Simulation summary

rock-salt HfC in Fm-3m, +1% uniaxial strain along [001]
functional: PBEsol
density ρ: 12.78 g cm⁻³
average nearest-neighbour interatomic distance: 2.305 angstrom
smallest first-neighbour distance of hafnium: 2.305 angstrom
longest Hf–neighbour distance in the first coordination sphere: 2.331 angstrom
average transverse strain: -0.161 %
experiment: unstrained HfC (cubic, Fm-3m): density = 12.7 g/cm³

Ga₃PAs₂ in Cm, ordered variant in Imm2
functional: r2SCAN
energy relative to the ordered Cm structure: -2.029 meV per atom

LiSbS₂ in R-3m, in the unit cell of LiSbSe₂
functional: PBE+D3
lowest ω_opt(Γ) (< 0 if imaginary): -118.0 1/cm

wurtzite AlP in P6₃mc
functional: GFN1-xTB (tight binding)
bulk modulus K: 68 GPa
experiment: AlP (F-43m): bulk modulus = 95 GPa